{"formula": "wurtzite InSb(10-10) slab", "case": "film thickness 4.0 Å", "experiment": "InSb (F-43m): electron affinity 4.59 eV (300 K)", "xc": "PBEsol+D3(BJ)", "electron affinity [eV]": 3.7}
{"formula": "SiO2", "case": "(10-10) film, about 7 Å thick, with S for the outermost O", "xc": "revPBE", "electron affinity [eV]": 5.1}